Calculated properties

We ran PBE0-D3(BJ)/SMD//B3LYP-D4 on the aqueous cleavage of the B-O bond of B(OH)F-OSi(OH)3 (a cluster model of borosilicate glass) by F⁻ with NH4⁺ (associative reaction path, 1 M etchant as a preformed complex, 3 added explicit waters) (remark: this method missed its lab check; in ωB97M-V/SMD it lies below a neighboring minimum, so is no barrier from that side) and found that its Gibbs free energy of the first transition state (B-F bond formation) relative to the separated reactants at 25 °C is 12.3 kJ/mol and its relative free energy of the second transition structure (H transfer) at 25 °C, with the sum of the isolated reactants set to zero is 23.9 kJ/mol.

When Si–N bond scission by aqueous HF/H3PO4 in the SiN_x model cluster Si(NH2)F2-N(SiH3)2 (associative reaction path, 1 M etchant as a preformed complex, 3 added explicit waters) is calculated with ωB97M-V/C-PCM//B3LYP-D4 (remark: this method missed its lab check; no saddle was found, so a constrained structure stands in for it; in ωB97M-V/SMD it lies below a neighboring minimum, so is no barrier from that side), the Gibbs free energy of the first transition state (Si-F bond formation) relative to the separated reactants at 25 °C is 34.6 kJ/mol.

When the aqueous cleavage of the Si-O bond of SiF3-OSiH3 (a cluster model of SiO2) by OH⁻ (6 further explicit waters, etchant at 1 mol/L, associative path) is calculated with ωB97M-V/C-PCM//B3LYP-D4 (remark: this method missed its lab check; no saddle was found, so a constrained structure stands in for it), the ΔG‡(TS1) vs. separated reactants (Si–O formation + H transfer, 25 °C) is 33.5 kJ/mol.

We ran LC-ωPBE-D3(BJ)/SMD//B3LYP-D4 on the aqueous oxidation of the Si-B bond of SiF3-BH3⁻ (a cluster model of boron-doped silicon) by peracetic acid (3 further explicit waters, etchant at 1 mol/L, multistep oxidation) (remark: this method missed its lab check; in ωB97M-V/SMD it lies below a neighboring minimum, so is no barrier from that side) and found that its Gibbs energy change at 25 °C on going from the separated reactants to transition state 1 (Si-O formation accompanied by 2 H transfers) is 95.4 kJ/mol.

We ran ωB97M-V/SMD//B3LYP-D4 on aqueous Si–N bond cleavage in Si(NHSiH3)2F-NHSiH3 (Si3N4 cluster model) by H2O with the assistance of H2SO4 (associative reaction path, 1 M etchant as a preformed complex, 3 added explicit waters) (remark: this method missed its lab check; no saddle was found, so a constrained structure stands in for it) and found that its Gibbs free energy of the first transition state (Si-O bond formation) relative to the separated reactants at 25 °C is 33.6 kJ/mol.

We ran DLPNO-CCSD(T)/CBS//B3LYP-D4 plus ωB97M-V/SMD solvation on H3PO4 attack on a Si(OH)F2-OSiH3 cluster representing SiO2 with Si–O bond rupture in aqueous medium (with 1 more explicit water and 1 M etchant, adduct-forming associative path) (remark: this method missed its lab check; in ωB97M-V/SMD it lies below a neighboring minimum, so is no barrier from that side) and found that its Gibbs free energy of the first transition state (Si-O bond formation) relative to the separated reactants at 25 °C is 34.2 kJ/mol and its relative free energy of the second transition structure (H transfer) at 25 °C, with the sum of the isolated reactants set to zero is 60.8 kJ/mol.

When the aqueous cleavage of the Si-N bond of SiF3-NHSiH3 (a cluster model of silicon nitride) by HF2⁻ (6 further explicit waters, etchant at 1 mol/L, associative path) is calculated with r2SCAN-D4/SMD//B3LYP-D4 (remark: this method missed its lab check; in ωB97M-V/SMD it lies below a neighboring minimum, so is no barrier from that side; the vibrations don't confirm a saddle), the Gibbs free energy of the first transition state (Si-O bond formation) relative to the separated reactants at 25 °C is 35.8 kJ/mol.

We ran DLPNO-CCSD(T)/CBS//B3LYP-D4 plus ωB97M-V/SMD solvation on the aqueous cleavage of the Si-Si bond of Si(SiH3)F2-SiH3 (a cluster model of silicon) by F⁻ (4 further explicit waters, etchant at 1 mol/L, associative path) (remark: this method missed its lab check; no saddle was found, so a constrained structure stands in for it) and found that its Gibbs free energy of the first transition state (Si-F bond formation) relative to the separated reactants at 25 °C is 33.0 kJ/mol and its free energy of the second transition state (Si–Si bond breaking) with respect to the isolated reactants at 25 °C is 53.7 kJ/mol.

We ran ωB97M-V/SMD//B3LYP-D4 on the OH⁻/N(CH3)4⁺ etching of the Ge-H bond of the Ge(GeH3)3-H cluster (model for Ge) in water (3 additional explicit water molecules, 1 M preassociated etchant, direct pathway without adduct formation) (remark: this method missed its lab check; no saddle was found, so a constrained structure stands in for it; in ωB97M-V/SMD it lies below a neighboring minimum, so is no barrier from that side) and found that its Gibbs free energy of the first transition state (Ge-O bond formation and Ge-H bond cleavage) relative to the separated reactants at 25 °C is 109.0 kJ/mol.

When the reaction SiH(SiH3)2-SiH3 + F⁻ (Si-Si cleavage, aqueous, Si cluster model) (6 more waters included explicitly, 1 mol dm⁻³ etchant, proceeds directly with no adduct) is calculated with PBE0-D3(BJ)/SMD//B3LYP-D4 (remark: this method missed its lab check; no saddle was found, so a constrained structure stands in for it), the Gibbs free energy of the first transition state (Si-F bond formation and Si-Si bond cleavage) relative to the separated reactants at 25 °C is 121.0 kJ/mol.

We ran PBE0-D3(BJ)/SMD//B3LYP-D4 on HF attack on a Ge(OH)-OGeOH cluster representing GeO with Ge–O bond rupture in aqueous medium (1 M etchant, 3 more waters treated explicitly, associative channel) (remark: this method missed its lab check; no saddle was found, so a constrained structure stands in for it) and found that its Gibbs energy change at 25 °C on going from the separated reactants to transition state 1 (Ge-F formation accompanied by 2 H transfers) is 21.3 kJ/mol and its Gibbs energy of the fourth transition state relative to the separated reactants (Ge-O forms and Ge-O breaks, 25 °C) is -4.0 kJ/mol.

We ran DLPNO-CCSD(T)/CBS//B3LYP-D4 plus ωB97M-V/SMD solvation on the aqueous cleavage of the Si-O bond of SiH2(SiH3)-OH (a cluster model of silicon) by acid hydrolysis with H3O⁺ (1 M etchant, 3 more waters treated explicitly, associative channel) (remark: this method missed its lab check; in ωB97M-V/SMD it lies below a neighboring minimum, so is no barrier from that side; probably too high, as the hydronium must stay beside the bond) and found that its ΔG‡(TS1) vs. separated reactants (Si–O formation + H transfer, 25 °C) is 44.9 kJ/mol and its relative Gibbs energy of TS2 (Si-O cleavage and H transfer, 25 °C, separated reactants = 0) is 51.9 kJ/mol.

We ran ωB97M-V/SMD//B3LYP-D4 on the wet-etch reaction in which aqueous HF2⁻ breaks the Si-Si bond of silicon modeled as a Si(SiH3)F2-SiH3 cluster (with 1 more explicit water and 1 M etchant, adduct-forming associative path) (remark: this method missed its lab check; no saddle was found, so a constrained structure stands in for it; in ωB97M-V/SMD it lies below a neighboring minimum, so is no barrier from that side; with so few waters the separated reactants lie too high, so the etchant seems too reactive) and found that its ΔG‡(TS1) vs. separated reactants (Si–F formation + H transfer, 25 °C) is 26.7 kJ/mol.

We ran LC-ωPBE-D3(BJ)/SMD//B3LYP-D4 on the aqueous cleavage of the Si-Si bond of SiHF-Si on an edge of a ten-atom silicon cage capped with H, as on a (100) face (a cluster model of silicon), by F⁻ with NH4⁺ (associative reaction path, 1 M etchant as a preformed complex, 3 added explicit waters) (remark: this method missed its lab check; no saddle was found, so a constrained structure stands in for it) and found that its Gibbs free energy of the first transition state (Si-F bond formation) relative to the separated reactants at 25 °C is 28.7 kJ/mol.

We ran ωB97M-V/C-PCM//B3LYP-D4 on the aqueous-phase F⁻ plus NH4⁺ step cleaving the Ge-Ge bond of GeH2(OH)-GeH3 (cluster representation of germanium) (associative reaction path, 1 M etchant as a preformed complex, 3 added explicit waters) (remark: this method missed its lab check; no saddle was found, so a constrained structure stands in for it) and found that its Gibbs free energy of the first transition state (Ge-F bond formation) relative to the separated reactants at 25 °C is 50.8 kJ/mol.

We ran PBE0-D3(BJ)/SMD//B3LYP-D4 on Ge–Si bond cleavage in Ge(OH)F2-SiH3 (a cluster model of SiGe) by HF2⁻ in aqueous solution (1 M etchant, 3 more waters treated explicitly, associative channel) (remark: this method missed its lab check; no saddle was found, so a constrained structure stands in for it) and found that its Gibbs free energy of the first transition state (Ge-F bond formation) relative to the separated reactants at 25 °C is 27.4 kJ/mol.

We ran LC-ωPBE-D3(BJ)/SMD//B3LYP-D4 on the aqueous cleavage of the Si-O bond of SiF3-OSiF3 (a cluster model of SiO2) by HF2⁻ (3 further explicit waters, etchant at 1 mol/L, associative path) (remark: this method missed its lab check; no saddle was found, so a constrained structure stands in for it) and found that its Gibbs free energy of the first transition state (Si-F bond formation) relative to the separated reactants at 25 °C is 29.6 kJ/mol.

We ran PBE0-D3(BJ)/SMD//B3LYP-D4 on the aqueous cleavage of the Si-O bond of SiF3-OSi(OH)3 (a cluster model of SiO2) by OH⁻ (4 further explicit waters, etchant at 1 mol/L, associative path) (remark: this method missed its lab check; the vibrations don't confirm a saddle) and found that its Gibbs free energy of the first transition state (Si-O bond formation) relative to the separated reactants at 25 °C is -18.4 kJ/mol.

We ran PBE0-D3(BJ)/SMD//B3LYP-D4 on HCl attack on a Ge(OH)-OGeOH cluster representing GeO with Ge–O bond rupture in aqueous medium (associative reaction path, 1 M etchant as a preformed complex, 3 added explicit waters) (remark: this method missed its lab check; no saddle was found, so a constrained structure stands in for it) and found that its Gibbs free energy of the first transition state (Ge-O bond formation) relative to the separated reactants at 25 °C is 13.2 kJ/mol.

When hydrolytic cleavage of the germanium–silicon bond of the SiGe model compound GeH(OH)2-SiH3 facilitated by aqueous NH3 (1 M etchant, 3 more waters treated explicitly, associative channel) is calculated with LC-ωPBE-D3(BJ)/SMD//B3LYP-D4 (remark: this method missed its lab check; in ωB97M-V/SMD it lies below a neighboring minimum, so is no barrier from that side), the ΔG‡(TS1) vs. separated reactants (Ge–O formation + H transfer, 25 °C) is 49.2 kJ/mol.

We ran PBE0-D3(BJ)/SMD//B3LYP-D4 on aqueous-phase Si–O bond scission by H3PO4 + H3O⁺ in the SiO2 model cluster Si(OH)2F-OSiH3 (associative reaction path, 1 M etchant as a preformed complex, 3 added explicit waters) (remark: this method missed its lab check) and found that its Gibbs free energy of the first transition state (Si-O bond formation) relative to the separated reactants at 25 °C is 50.7 kJ/mol, its ΔG for forming the first intermediate, an adduct, from the separate reactants at 25 °C is 30.8 kJ/mol, its ΔG(IM2) relative to isolated reactants (adduct, T = 25 °C) is 68.6 kJ/mol and its relative Gibbs energy of the post-reaction complex (25 °C, separated reactants as zero) is 29.7 kJ/mol.

We ran ωB97M-V/C-PCM//B3LYP-D4 on H3PO4 attack on a HfF3-OHf(OH)3 cluster representing HfO2 with Hf–O bond rupture in aqueous medium (1 M etchant, 3 more waters treated explicitly, bond from the metal to the incoming group forms first) (remark: this method missed its lab check; in ωB97M-V/SMD it lies below a neighboring minimum, so is no barrier from that side; includes the metal's uptake of water; the metal may hold too few waters; forms with a further bridge, which can be much lower, were left out) and found that its Gibbs free energy of the first transition state (Hf-O bond formation) relative to the separated reactants at 25 °C is -146.9 kJ/mol.

We ran ωB97M-V/C-PCM//B3LYP-D4 on aqueous Ti–N bond cleavage by H2O2 (O–O bond intact) in the TiF3-NH2 cluster model of an oxidized titanium nitride surface (1 M etchant, 3 more waters treated explicitly, bond from the metal to the incoming group forms first) (remark: this method missed its lab check; no saddle was found, so a constrained structure stands in for it; includes the metal's uptake of water; the metal may hold too few waters) and found that its Gibbs free energy of the first transition state (Ti-O bond formation) relative to the separated reactants at 25 °C is -71.9 kJ/mol.

We ran PBE0-D3(BJ)/SMD//B3LYP-D4 on Si–N bond cleavage in SiF3-NHSi(CH3)3 (a cluster model of SiCN) by HF2⁻ in aqueous solution (1 M etchant, 3 more waters treated explicitly, associative channel) (remark: this method missed its lab check; in ωB97M-V/SMD it lies below a neighboring minimum, so is no barrier from that side) and found that its ΔG‡(TS1) vs. separated reactants (Si–F formation + H transfer, 25 °C) is 34.7 kJ/mol.